Computed values

With r²SCAN+rVV10, we obtain for Ir on As's site in As2Se3 (C2/m) (on the 4i site with 6 Se neighbours at a mean 2.68 Å) a distance from the Ir atom to its nearest neighbour, Se (charge 0) of 2.48 Å and a displacement of the Ir atom from the lattice site (charge 0) of 0.18 Å.